Simulation summary

hexagonal BaCdOSe [P63mc], face: (1 1 6)
functional: a learned potential, on slabs that it relaxed and DFT didn't
weighted surface energy ⟨γ⟩ from the Wulff construction (slabs optimised with an ML potential, not with DFT): 0.66 J/m²
surface area share of the dominant form in the equilibrium morphology (slabs relaxed by ML potential, not DFT): 66 %
Wulff shape flatness (MLIP-relaxed slabs, no DFT relaxation): 1
Wulff shape elongation (MLIP-relaxed slabs, no DFT relaxation): 1.97
equilibrium morphology sphericity (slabs optimised by ML potential, not by DFT): 0.88
A({116})/A_total in the Wulff construction (slabs relaxed by MLIP only, not DFT): 34 %

rhombohedral gadolinium oxyfluoride [R-3m]
functional: a learned potential, on slabs that it relaxed and DFT didn't
weighted surface energy ⟨γ⟩ from the Wulff construction (slabs optimised with an ML potential, not with DFT): 0.77 J/m²
surface area share of the dominant form in the equilibrium morphology (slabs relaxed by ML potential, not DFT): 60 %
Wulff shape flatness (MLIP-relaxed slabs, no DFT relaxation): 1.5
Wulff shape elongation (MLIP-relaxed slabs, no DFT relaxation): 1
equilibrium morphology sphericity (slabs optimised by ML potential, not by DFT): 0.82